First-principles data

crystal	symmetry	method	result
Ba3Ru2O9	R-3c	r2SCAN	rms vibrational amplitude of barium in the c direction at 298 K 0.111 Å; u$_{rms}$ of Ba perpendicular to c at 298 K 0.093 Å; rms vibrational amplitude of ruthenium in the c direction at 298 K 0.083 Å; u$_{rms}$ of Ru perpendicular to c at 298 K 0.076 Å; rms vibrational amplitude of oxygen in the c direction at 298 K 0.109 Å; u$_{rms}$ of O perpendicular to c at 298 K 0.105 Å
Li$_{3}$BP$_{2}$O$_{8}$	P$\bar{1}$	r2SCAN	root-mean-square displacement of phosphorus atoms along a at 298 K 0.076 Å; root mean square displacement (RMSD) of P along the crystallographic b axis at 298 K 0.070 Å; rms vibrational amplitude of phosphorus in the c direction at 298 K 0.074 Å; root-mean-square displacement of oxygen atoms along a at 298 K 0.095 Å; root mean square displacement (RMSD) of O along the crystallographic b axis at 298 K 0.092 Å; rms vibrational amplitude of oxygen in the c direction at 298 K 0.093 Å
Y$_{2}$TeS$_{2}$	Immm	r2SCAN+rVV10	root-mean-square displacement of yttrium atoms along a at 298 K 0.087 Å; root mean square displacement (RMSD) of Y along the crystallographic b axis at 298 K 0.087 Å; rms vibrational amplitude of yttrium in the c direction at 298 K 0.100 Å; root-mean-square displacement of tellurium atoms along a at 298 K 0.086 Å; root mean square displacement (RMSD) of Te along the crystallographic b axis at 298 K 0.304 Å; rms vibrational amplitude of tellurium in the c direction at 298 K 0.089 Å
LiCu$_{2}$SbS$_{4}$	I$\bar{4}$2m	r2SCAN	rms vibrational amplitude of sulfur in the c direction at 298 K 0.109 Å; u$_{rms}$ of S perpendicular to c at 298 K 0.108 Å
BiCu$_{3}$S$_{4}$	Pmn2$_{1}$	r2SCAN	root-mean-square displacement of sulfur atoms along a at 298 K 0.144 Å; root mean square displacement (RMSD) of S along the crystallographic b axis at 298 K 0.141 Å; rms vibrational amplitude of sulfur in the c direction at 298 K 0.150 Å
K$_{4}$CoO$_{4}$	P4$_{2}$/nmc	r2SCAN+U	rms vibrational amplitude of potassium in the c direction at 298 K 0.140 Å; u$_{rms}$ of K perpendicular to c at 298 K 0.133 Å; rms vibrational amplitude of cobalt in the c direction at 298 K 0.097 Å; u$_{rms}$ of Co perpendicular to c at 298 K 0.099 Å; rms vibrational amplitude of oxygen in the c direction at 298 K 0.139 Å; u$_{rms}$ of O perpendicular to c at 298 K 0.126 Å
MnZrTe3	P21/m	r2SCAN+rVV10	root-mean-square displacement of tellurium atoms along a at 298 K 0.096 Å; root mean square displacement (RMSD) of Te along the crystallographic b axis at 298 K 0.089 Å; rms vibrational amplitude of tellurium in the c direction at 298 K 0.097 Å
ZnMnF$_{6}$	R$\bar{3}$	r2SCAN+U	rms vibrational amplitude of zinc in the c direction at 298 K 0.085 Å; u$_{rms}$ of Zn perpendicular to c at 298 K 0.090 Å; rms vibrational amplitude of manganese in the c direction at 298 K 0.073 Å; u$_{rms}$ of Mn perpendicular to c at 298 K 0.079 Å; rms vibrational amplitude of fluorine in the c direction at 298 K 0.110 Å; u$_{rms}$ of F perpendicular to c at 298 K 0.109 Å
Hf(SO$_{4}$)$_{2}$	Pnma	r2SCAN	root-mean-square displacement of hafnium atoms along a at 298 K 0.065 Å; root mean square displacement (RMSD) of Hf along the crystallographic b axis at 298 K 0.066 Å; rms vibrational amplitude of hafnium in the c direction at 298 K 0.068 Å; root-mean-square displacement of sulfur atoms along a at 298 K 0.066 Å; root mean square displacement (RMSD) of S along the crystallographic b axis at 298 K 0.070 Å; rms vibrational amplitude of sulfur in the c direction at 298 K 0.075 Å
SrCdOS	P6$_{3}$mc	r2SCAN	rms vibrational amplitude of sulfur in the c direction at 298 K 0.117 Å; u$_{rms}$ of S perpendicular to c at 298 K 0.099 Å
Cs$_{2}$HfS$_{3}$	Cmcm	r2SCAN+rVV10	root-mean-square displacement of cesium atoms along a at 298 K 0.161 Å; root mean square displacement (RMSD) of Cs along the crystallographic b axis at 298 K 0.151 Å; rms vibrational amplitude of cesium in the c direction at 298 K 0.176 Å; root-mean-square displacement of hafnium atoms along a at 298 K 0.124 Å; root mean square displacement (RMSD) of Hf along the crystallographic b axis at 298 K 0.102 Å; rms vibrational amplitude of hafnium in the c direction at 298 K 0.090 Å
Sr2Cu(PO4)2	C2/m	r2SCAN	root-mean-square displacement of phosphorus atoms along a at 298 K 0.075 Å; root mean square displacement (RMSD) of P along the crystallographic b axis at 298 K 0.079 Å; rms vibrational amplitude of phosphorus in the c direction at 298 K 0.083 Å; root-mean-square displacement of oxygen atoms along a at 298 K 0.093 Å; root mean square displacement (RMSD) of O along the crystallographic b axis at 298 K 0.109 Å; rms vibrational amplitude of oxygen in the c direction at 298 K 0.109 Å
YMgScSe4	Imma	r2SCAN+rVV10	root-mean-square displacement of scandium atoms along a at 298 K 0.098 Å; root mean square displacement (RMSD) of Sc along the crystallographic b axis at 298 K 0.108 Å; rms vibrational amplitude of scandium in the c direction at 298 K 0.101 Å; root-mean-square displacement of selenium atoms along a at 298 K 0.099 Å; root mean square displacement (RMSD) of Se along the crystallographic b axis at 298 K 0.104 Å; rms vibrational amplitude of selenium in the c direction at 298 K 0.101 Å
orthorhombic LaTiO$_{3}$	-	r2SCAN+U	root-mean-square displacement of lanthanum atoms along a at 298 K 0.080 Å; root mean square displacement (RMSD) of La along the crystallographic b axis at 298 K 0.076 Å; rms vibrational amplitude of lanthanum in the c direction at 298 K 0.074 Å; root-mean-square displacement of titanium atoms along a at 298 K 0.064 Å; root mean square displacement (RMSD) of Ti along the crystallographic b axis at 298 K 0.061 Å; rms vibrational amplitude of titanium in the c direction at 298 K 0.060 Å
Co4Nb2O9	P-3c1	r2SCAN+U	rms vibrational amplitude of cobalt in the c direction at 298 K 0.088 Å; u$_{rms}$ of Co perpendicular to c at 298 K 0.072 Å; rms vibrational amplitude of niobium in the c direction at 298 K 0.062 Å; u$_{rms}$ of Nb perpendicular to c at 298 K 0.070 Å; rms vibrational amplitude of oxygen in the c direction at 298 K 0.089 Å; u$_{rms}$ of O perpendicular to c at 298 K 0.079 Å
BaRh(PO$_{4}$)$_{2}$	C2/m	r2SCAN	root-mean-square displacement of phosphorus atoms along a at 298 K 0.071 Å; root mean square displacement (RMSD) of P along the crystallographic b axis at 298 K 0.066 Å; rms vibrational amplitude of phosphorus in the c direction at 298 K 0.073 Å; root-mean-square displacement of oxygen atoms along a at 298 K 0.100 Å; root mean square displacement (RMSD) of O along the crystallographic b axis at 298 K 0.101 Å; rms vibrational amplitude of oxygen in the c direction at 298 K 0.093 Å
AlSiP	R3m	r2SCAN	rms vibrational amplitude of aluminum in the c direction at 298 K 0.082 Å; u$_{rms}$ of Al perpendicular to c at 298 K 0.085 Å; rms vibrational amplitude of silicon in the c direction at 298 K 0.078 Å; u$_{rms}$ of Si perpendicular to c at 298 K 0.079 Å; rms vibrational amplitude of phosphorus in the c direction at 298 K 0.078 Å; u$_{rms}$ of P perpendicular to c at 298 K 0.080 Å
Sr$_{5}$Bi$_{3}$	P6$_{3}$/mcm	r2SCAN+rVV10	rms vibrational amplitude of strontium in the c direction at 298 K 0.160 Å; u$_{rms}$ of Sr perpendicular to c at 298 K 0.115 Å; rms vibrational amplitude of bismuth in the c direction at 298 K 0.133 Å; u$_{rms}$ of Bi perpendicular to c at 298 K 0.095 Å
Cu$_{2}$MgSiS$_{4}$	I$\bar{4}$2m	r2SCAN	rms vibrational amplitude of copper in the c direction at 298 K 0.124 Å; u$_{rms}$ of Cu perpendicular to c at 298 K 0.121 Å; rms vibrational amplitude of magnesium in the c direction at 298 K 0.127 Å; u$_{rms}$ of Mg perpendicular to c at 298 K 0.105 Å; rms vibrational amplitude of silicon in the c direction at 298 K 0.082 Å; u$_{rms}$ of Si perpendicular to c at 298 K 0.084 Å
Ca$_{3}$Pd$_{2}$	R$\bar{3}$	r2SCAN	rms vibrational amplitude of calcium in the c direction at 298 K 0.116 Å; u$_{rms}$ of Ca perpendicular to c at 298 K 0.116 Å; rms vibrational amplitude of palladium in the c direction at 298 K 0.121 Å; u$_{rms}$ of Pd perpendicular to c at 298 K 0.128 Å
Y3CuGeSe7	P63	r2SCAN	rms vibrational amplitude of yttrium in the c direction at 298 K 0.114 Å; u$_{rms}$ of Y perpendicular to c at 298 K 0.097 Å; rms vibrational amplitude of copper in the c direction at 298 K 0.175 Å; u$_{rms}$ of Cu perpendicular to c at 298 K 0.100 Å; rms vibrational amplitude of germanium in the c direction at 298 K 0.082 Å; u$_{rms}$ of Ge perpendicular to c at 298 K 0.093 Å
RaNb$_{2}$O$_{6}$	P2$_{1}$/c	r2SCAN	root-mean-square displacement of radium atoms along a at 298 K 0.070 Å; root mean square displacement (RMSD) of Ra along the crystallographic b axis at 298 K 0.093 Å; rms vibrational amplitude of radium in the c direction at 298 K 0.148 Å; root-mean-square displacement of niobium atoms along a at 298 K 0.059 Å; root mean square displacement (RMSD) of Nb along the crystallographic b axis at 298 K 0.065 Å; rms vibrational amplitude of niobium in the c direction at 298 K 0.065 Å
Cd2ZnSe3	Imm2	r2SCAN+rVV10	root-mean-square displacement of cadmium atoms along a at 298 K 0.140 Å; root mean square displacement (RMSD) of Cd along the crystallographic b axis at 298 K 0.139 Å; rms vibrational amplitude of cadmium in the c direction at 298 K 0.138 Å; root-mean-square displacement of zinc atoms along a at 298 K 0.130 Å; root mean square displacement (RMSD) of Zn along the crystallographic b axis at 298 K 0.125 Å; rms vibrational amplitude of zinc in the c direction at 298 K 0.127 Å
CrSb$_{2}$S$_{6}$	C2/m	r2SCAN+rVV10	root-mean-square displacement of sulfur atoms along a at 298 K 0.103 Å; root mean square displacement (RMSD) of S along the crystallographic b axis at 298 K 0.098 Å; rms vibrational amplitude of sulfur in the c direction at 298 K 0.097 Å